crystal & symmetry & system & functional & remark & result \\
\hline
SiF$_4$/Si(111):Cl, with each top-layer Si bonded to a single Cl & - & coverage 0.87 per nm², intact & r2SCAN+rVV10 & not checked against measurements & electronic adsorption energy ΔE$_{ads}$, exothermic negative -0.19 eV \\
amorphous In-Zn oxide (In:Zn = 1:5) & - & Zn atom (bonded to 4 O; 2.59 Å from the defect) at interstitial H (charge -1; as a hydroxyl; nearest metals Zn at 2.4 Å, Zn at 2.4 Å, Zn at 2.6 Å, Zn at 2.8 Å and In at 2.9 Å) & LAK on r2SCAN geometries & such values missed their lab check; a learned potential made the glass; it may ionize in a larger cell; metals trap two of the electrons, and in HSE06 such forms are almost never as stable as charge +1 & ⁶⁷Zn quadrupolar coupling constant C_Q 25.2 MHz \\
antiparallel-oriented AlSe-on-ZrS$_2$ heterobilayer (GaSe-type AlSe), AbC-AccA & - & sites lettered from the bottom, anions in capitals, strained to a common lattice & optB86b-vdW & not checked against measurements & VB edge position relative to E$_{vac}$ on the upper side -6.009 eV; E$_C$ − E$_{vac}$,top -5.314 eV \\
GaN & - & pair made of a Fe-for-Ga substitution and F in an interstitial position (Fe$_\text{Ga}$–F$_\text{i}$), net spin 4 μB at charge 0 and 5 μB at charge -1 & DD-r2SCAN & the same atoms are lower as another defect; such values missed their lab check & vertical emission energy for radiative electron capture at charge state 0 1.97 eV; vertical excitation energy from the defect level to the CBM, initial charge state -1 3.20 eV; vertical emission energy for radiative hole capture at charge state -1 0.49 eV; vertical photoionization energy for hole emission from charge state 0 1.72 eV \\
gas-phase dissociation RhCp(NCMe) → RhCp + MeCN & - & NCMe: acetonitrile & PBE0-D3(BJ)//ωB97X-D3(BJ) & not checked against measurements & energy required to break the bond at T = 0 K 1.59 eV \\
surface reaction AlH(CH$_3$)$_2$(ads) → AlH(CH$_3$)(ads) + CH$_3$(ads) on Al/Rh-terminated RhAl(110) with preadsorbed Rh at a coverage of 15.8 nm⁻² & - & 1.01 nm² cell & harmonic transition-state theory on r2SCAN+rVV10//rev-vdW-DF2 & the same calculation in rev-vdW-DF2 missed its lab check on clean surfaces' barriers; the barrier may be far too high, as the top wasn't joined to the reactant; no saddle, as the path falls straight to the products & reactive sticking coefficient at 300 °C (log10) 0.0 \\
Zn4SeS3 & P-43m & interstitial F, an ordered alloy & DFT (r2SCAN) & - & net atomic charge of F from Bader analysis, defect charge state +1 -0.78 e; net atomic charge of F from Bader analysis, defect charge state -1 -0.82 e \\
uncovered (100) face of copper & - & C atom (in C5H5; bonded to H and 2 C, and to 2 Cu of the surface) of reacted MgCp2 (split into C5H5Mg (on Cu) and C5H5 (on Cu)), coverage 0.99 per nm² & r2SCAN+rVV10 & other products may be lower & interatomic distance between bonded C and H atoms 1.08 angstrom; r(C-C) 1.42 angstrom; shortest C(adsorbate)–Cu(surface) bond length 2.42 angstrom; longest C–Cu bond length to the surface 2.45 angstrom; vertical position with respect to the top non-H surface atom prior to adsorption 2.2 angstrom \\
alpha-Al$_2$O$_3$ & R$\bar{3}$c, No. 167 & Mn in an interstitial position (Mn$_\text{i}$), charge +3, 2 unpaired electrons, no free-carrier scattering, 1e20 defects/cm³ & r2SCAN + T-matrix and Boltzmann transport & this method missed its lab check on dopants that give free carriers; the defect's scattering is probably a little low; leaves out scattering by the defect's spin or reorientation & lattice thermal conductivity perpendicular to the c axis at 300 K 28.2 W/mK; κ$_L$ ∥ c at 300 K 29.2 W/mK \\
clean Co(0001) single-crystal surface & - & ordered monolayer of the phosphonic acid C18H39O3P (R-PO(OH)2 → RPO3* + H2, R = octadecyl), 3.17 molecules per nm², 1 per cell & rev-vdW-DF2 & not checked against measurements & grafting energy per molecule from the vapour onto the ungrafted surface (favourable when negative) -2.65 eV; ΔE$_{rxn}$ per unit area (vs uncoated surface + gas, negative if exothermic) -8.4 eV/nm²; bare-surface work function Φ$_0$ 5.23 eV \\
amorphous gallium zinc oxide with an atomic Ga:Zn ratio of 5:1 & - & H atom (neighbours Ga at 1.55 Å (which has 3 O); nearest O at 2.48 and 2.59 Å) at an O vacancy holding one H (charge +1; as H on metal; the missing O was bonded to 3 Ga; nearest metals Ga at 1.6 Å, Ga at 2.0 Å, Ga at 3.0 Å, Ga at 3.1 Å and Zn at 3.3 Å) & HSE06 on r2SCAN geometries & such values missed their lab check, which had only other elements; a learned potential made the glass; includes a lasting rearrangement of the glass & quadrupolar coupling C_Q(²H) 0.075 MHz; η$_Q$ 0.18 \\
amorphous phase of In-Ga-Zn-O with 1:3:2 cation stoichiometry & - & Zn atom (bonded to 4 O; 3.09 Å from the defect) at an O vacancy holding one H (charge -1; as H on metal; the missing O was bonded to 2 Ga and 2 Zn; nearest metals Ga at 1.8 Å, Zn at 2.2 Å, Ga at 2.4 Å, Zn at 3.3 Å and Ga at 3.6 Å) & DFT (r2SCAN) & such values missed their lab check; a learned potential made the glass; metals trap two of the electrons, and in HSE06 such forms are almost never as stable as charge +1 & ⁶⁷Zn quadrupolar coupling constant C_Q 22.1 MHz; η$_Q$ 0.63 \\
the gas-phase ligand exchange MoCl5 + Al(C2H5)3 → Mo(C2H5)Cl4 + Al(C2H5)2Cl & - & - & ωB97X-D3(BJ) & - & d(Mo–C) of the new bond in the first product 2.11 angstrom; first-product Mayer bond order for the newly created Mo–C bond 1.02; Hirshfeld charge of Mo in the first product 0.64 e; length of the new aluminum–chlorine bond in the second reaction product 2.11 angstrom; Mayer bond order between the newly bonded Al and Cl atoms in the second product 1.14; q$_{Hirshfeld}$(Al) in product 2 0.56 e \\
a-La$_2$O$_3$ & - & reaction La-O + H2O → La-OH + H-O of one molecule with one La-O bond, at one 2.45 Å bond picked for a low transition state, with the attacked La bonded to 6 O, and the leaving O to 4 La at angles of 91°, 102° and 152° to the bond, in the product & r2SCAN+rVV10 & a learned potential made the glass; other bonds change too; the attacked bond doesn't fully break & net atomic charge on the attacked La (Bader) 2.13 e; Bader charge q(O) of the leaving atom -1.40 e; AIM charge on the oxygen atom from the reactant molecule -1.37 e; partial charge (Bader) on the transferred H 0.62 e \\
Mo(PhMe)2 adsorbed on Mo(110) precovered with 9.1 NH per nm² & - & 1.75 nm² cell & rev-vdW-DF2 & this method missed its lab check on clean surfaces; the layer has a lower arrangement that the search missed & adsorbate binding energy (negative = attractive) -0.88 eV; ΔΔE_ads vs. clean surface (positive = weaker binding) 1.18 eV \\
amorphous InGaZnO$_4$ & - & Zn atom (bonded to 4 O; 3.96 Å from the defect) at an O vacancy with one H 2.2 Å away (charge -1; as H on metal; the missing O was bonded to 1 Ga and 2 Zn; the metals nearest to the vacant site are Zn at 1.6 Å, Ga at 1.7 Å, Zn at 1.7 Å, Zn at 2.7 Å and Zn at 3.3 Å) & LAK on r2SCAN geometries & such values missed their lab check; a learned potential made the glass; it may ionize in a larger cell; metals trap two of the electrons, and in HSE06 such forms are almost never as stable as charge +1 & ⁶⁷Zn quadrupolar coupling constant C_Q 29.8 MHz \\
a-Al$_2$O$_3$-coated a-In$_3$GaZn$_2$O$_8$ & - & Al atom (bonded to 4 O at 1.72 to 1.87 Å; 2.0 Å from the defect's centre; 0.8 Å into the amorphous Al2O3 from the interface) at an O vacancy (charge +2; 0.6 Å into the amorphous In3GaZn2O8 from the interface) in a stack & HSE06 ΔSCF & atoms' shifts narrowly missed their lab check; one small model of the interface; includes a wider rearrangement of the stack; atoms move off their sites; the frozen core made Al's shifts 12% off in test molecules & ΔBE(Al 2p) vs. the interior mean of defect-free amorphous Al$_2$O$_3$ 1.18 eV \\
HfO$_4$Zr & Pc, No. 7 & pair made of a W-for-Hf substitution and an O monovacancy (W$_\text{Hf}$–V$_\text{O}$), polar orthorhombic phase, Hf and Zr in alternate (001) planes, charge +3, spin 1/2, on the O site with 2 Hf and 2 Zr at a mean 2.19 Å, about C1 symmetry, nucleus: O with 1 W at 1.96 Å, 1 Hf at 2.07 Å and 1 Zr at 2.23 Å, 1.96 Å from the atom with the most spin & hybrid DFT (HSE06) & - & smallest-magnitude principal value of the ¹⁷O hyperfine tensor 6.68 MHz; principal component of A(¹⁷O) with the second-largest magnitude 8.20 MHz; ¹⁷O HFC principal value A$_{ii}$ (greatest in magnitude) -8.60 MHz; A$_{iso}$^core(¹⁷O) 1.95 MHz \\
Ru/o-Hf$_{0.5}$Zr$_{0.5}$O$_2$/Ru stack in short circuit ((111)-oriented Pca2_1 film, (0001)-oriented metal) & - & 6 cation planes thick, ordered alloy, hcp Ru strained to fit the film, abrupt single-domain model, polarization counted from cubic fluorite, with V in place of all the outermost cations and 1/2 O added for each outermost cation at its top interface, polarized toward the top interface, at the interface that the polarization points away from & r2SCAN+rVV10 & not checked against measurements; the film became distorted at an interface & N$_{contacts}$/A for Hf(film)–Ru(electrode) 15.5 per nm²; shortest contact distance between film Hf and electrode Ru atoms 3.01 angstrom; average Hf(film)–Ru(electrode) bond length 3.43 angstrom \\
•C≡Si3 defect near the interface of SiO$_2$ on polar-face 4H-SiC in model 4 & - & 0.9 Å into the 4H-SiC from interface 2, the C face, (000-1), of 4H-SiC against SiO2 & hybrid DFT (HSE06) & one site in one model; one charge is only metastable; this method failed its lab check & position of the +1/0 charge transition level relative to the valence-band maximum of 4H-SiC -0.21 eV \\
HN(CH$_3$)$_2$ adsorbate on Pt(111) & - & - & optB88-vdW//rev-vdW-DF2 & the same calculation in rev-vdW-DF2 missed its lab check & adsorbate binding energy (negative = attractive) -1.53 eV; ΔE$_f$ (vs. CH$_4$(g), NH$_3$(g), H$_2$(g)) 0.35 eV \\
SiH$_3$ adsorbed on the Si-terminated Mo$_3$Si(110) surface pre-covered by 14.8 F nm⁻² & - & 1.35 nm² cell & rev-vdW-DF2 & the surface itself rearranges; the layer rearranges into a lower form than its reference; the layer has a lower arrangement that the search missed; may include a further rebuilding of the surface & Bader charge on the adsorbate (net) -0.01 e; ΔΦ (after minus before adsorption) -0.28 eV; highest-frequency harmonic mode of the adsorbate 2195 cm^-1 \\
aqueous equilibrium [B(OH)$_4$]⁻ + C$_6$H$_8$O$_7$ ⇌ [B(C$_6$H$_5$O$_7$)(OH)]⁻ + 3 H$_2$O & - & ligand, in any protonation state: citrate & ωB97M-V/C-PCM//B3LYP-D4 with no outer waters & not checked against measurements, and ωB97M-V/SMD's mean absolute error on binding constants is 9.3 log units & log K value for the reaction at 25 °C 18.5 \\
a Ga vacancy near the interface of SiO2 on GaN(1-100) & - & 6.2 Å into the GaN from interface 2, at a site bonded to 4 N, Fermi level at the VBM of GaN, against α-Ga & hybrid DFT (HSE06) & one site in one model; a broken-symmetry spin state; a hybrid's energy for a metal is a doubtful reference; not checked against measurements & formation energy (q = +1) 7.14 eV \\